Computed values

Q: What does r2SCAN with HSE06's shift give for amorphous silicon boron magnesium oxynitride (B/(Si+B+Mg) = 0.28, Mg/(Si+B+Mg) = 0.08, N/(N+O) = 0.26) (remark: a learned potential made the glass)?
A: The theoretical Tauc band gap is 5.75 eV and the refractive index (633 nm) is 1.626.